| Compound | Space group | Method | Result |
|---|---|---|---|
| magnesium platinum zinc germanide MgPt₄Zn₂Ge | P4/mmm | PET-OMat-S (machine-learned potential) | shear modulus (VRH average) 51.57 GPa; aggregate Young's modulus Y (VRH) 139.1 GPa; stiffness matrix element C11 205.2 GPa; stiffness matrix element C12 125.5 GPa; stiffness matrix element C13 126.5 GPa; stiffness matrix element C33 208.2 GPa |
| Pb3 S2 Se3 Sn2 | R3m | PET-MAD-S 1.6 (machine-learned potential) | shear modulus (VRH average) 24.75 GPa; aggregate Young's modulus Y (VRH) 63.92 GPa; stiffness matrix element C11 82.72 GPa; stiffness matrix element C12 29.81 GPa; stiffness matrix element C13 40.85 GPa; stiffness matrix element C33 70.65 GPa |
| indium gallium telluride In₄GaTe₅ | Immm | GGA-PBEsol | shear modulus (VRH average) 18.67 GPa; aggregate Young's modulus Y (VRH) 49.70 GPa; Poisson's ratio (Hill) 0.331; v_L (polycrystal) 3.288 km s⁻¹; polycrystalline transverse sound velocity 1.651 km s⁻¹; Debye temperature from elastic wave velocities 180.9 K |
| VPd₂Ag intermetallic | P4/mmm | MACE-MPA-0 (machine-learned potential) | shear modulus (VRH average) 46.74 GPa; aggregate Young's modulus Y (VRH) 125.0 GPa; stiffness matrix element C11 222.0 GPa; stiffness matrix element C12 58.79 GPa; stiffness matrix element C13 101.1 GPa; stiffness matrix element C33 183.6 GPa |
| barium lead strontium oxide Ba₂PbSrO₄ | Cmmm | GGA-PBEsol | shear modulus (VRH average) 42.23 GPa; aggregate Young's modulus Y (VRH) 108.9 GPa; frequency of the highest optical mode at Γ in the computed cell 419.7 1/cm; Poisson's ratio (Hill) 0.289; v_L (polycrystal) 4.523 km s⁻¹; polycrystalline transverse sound velocity 2.465 km s⁻¹ |
| MgMnAu₂ intermetallic | P4/mmm | MACE-MPA-0 (machine-learned potential) | shear modulus (VRH average) 30.14 GPa; aggregate Young's modulus Y (VRH) 81.69 GPa; stiffness matrix element C11 112.8 GPa; stiffness matrix element C12 87.43 GPa; stiffness matrix element C13 85.45 GPa; stiffness matrix element C33 105.0 GPa |
| lead strontium calcium telluride Pb₂SrCaTe₄ | P2/m | MACE-MPA-0 (machine-learned potential) | shear modulus (VRH average) 21.38 GPa; aggregate Young's modulus Y (VRH) 53.46 GPa; frequency of the highest optical mode at Γ in the computed cell 149.2 1/cm; Poisson's ratio (Hill) 0.250; v_L (polycrystal) 3.239 km s⁻¹; polycrystalline transverse sound velocity 1.869 km s⁻¹ |
| Al4 Cu1 Mo8 Nb2 Pt1 | Cm | PET-OMAD-S (machine-learned potential) | shear modulus (VRH average) 88.97 GPa; aggregate Young's modulus Y (VRH) 232.7 GPa; frequency of the highest optical mode at Γ in the computed cell 373.7 1/cm; alloy formation enthalpy from the Pm parent compounds NbMo₄CuAl₂ and NbMo₄PtAl₂ -5.752 meV atom⁻¹; Poisson's ratio (Hill) 0.308; v_L (polycrystal) 5.945 km s⁻¹ |
| Ni₄Fe₄CoPd₅ intermetallic | Pm | EAM (force field) | shear modulus (VRH average) 51.18 GPa; aggregate Young's modulus Y (VRH) 138.6 GPa; frequency of the highest optical mode at Γ in the computed cell 278.2 1/cm; alloy formation enthalpy from the R3m parent compounds Ni₂Fe₂Co₃ and Ni₂Fe₂Pd₃ 6.525 meV atom⁻¹; Poisson's ratio (Hill) 0.354; v_L (polycrystal) 4.804 km s⁻¹ |
| vanadium aluminum selenide V₄AlSe₈ | F4̄3m | PET-OMat-S (machine-learned potential) | shear modulus (VRH average) 33.07 GPa; aggregate Young's modulus Y (VRH) 82.21 GPa; stiffness matrix element C11 91.87 GPa; stiffness matrix element C12 33.98 GPa; stiffness matrix element C44 36.16 GPa; Poisson's ratio (Hill) 0.243 |
| La1 N2 O1 Ta1 | Pmc2₁ | GGA-PBEsol | shear modulus (VRH average) 100.2 GPa; aggregate Young's modulus Y (VRH) 254.6 GPa; Poisson's ratio (Hill) 0.271; v_L (polycrystal) 5.873 km s⁻¹; polycrystalline transverse sound velocity 3.294 km s⁻¹ |
| lithium tantalum niobium oxide Li₄Ta₇Nb₅O₃₂ | P1 | SevenNet-0+D3(BJ) (machine-learned potential) | shear modulus (VRH average) 54.04 GPa; aggregate Young's modulus Y (VRH) 137.3 GPa; frequency of the highest optical mode at Γ in the computed cell 881.7 1/cm; alloy formation enthalpy from the P21/c parent compounds LiNb₃O₈ and LiTa₃O₈ -0.645 meV atom⁻¹; Poisson's ratio (Hill) 0.271; v_L (polycrystal) 5.036 km s⁻¹ |
| CoPt₄Ni₄ intermetallic | I4/mmm | MACE-MPA-0 (machine-learned potential) | shear modulus (VRH average) 76.66 GPa; aggregate Young's modulus Y (VRH) 205.7 GPa; stiffness matrix element C11 328.9 GPa; stiffness matrix element C12 148.1 GPa; stiffness matrix element C13 181.4 GPa; stiffness matrix element C33 272.1 GPa |
| Co₂Pd₄Ni₅ intermetallic | C2/m | MACE-MPA-0 (machine-learned potential) | shear modulus (VRH average) 76.42 GPa; aggregate Young's modulus Y (VRH) 201.9 GPa; Poisson's ratio (Hill) 0.321; v_L (polycrystal) 5.401 km s⁻¹; polycrystalline transverse sound velocity 2.772 km s⁻¹; Debye temperature from elastic wave velocities 396.1 K |
| sodium lithium oxide NaLiO₂ | Cm | GGA-PBEsol | shear modulus (VRH average) 30.23 GPa; aggregate Young's modulus Y (VRH) 77.93 GPa; Poisson's ratio (Hill) 0.289; v_L (polycrystal) 6.385 km s⁻¹; polycrystalline transverse sound velocity 3.480 km s⁻¹; Debye temperature from elastic wave velocities 531.2 K |
| C1 Ge1 Si5 Sn1 | I4̄ | PET-MAD-S 1.6 (machine-learned potential) | shear modulus (VRH average) 64.17 GPa; aggregate Young's modulus Y (VRH) 156.7 GPa; stiffness matrix element C11 158.2 GPa; stiffness matrix element C12 58.73 GPa; stiffness matrix element C13 63.89 GPa; stiffness matrix element C33 154.6 GPa |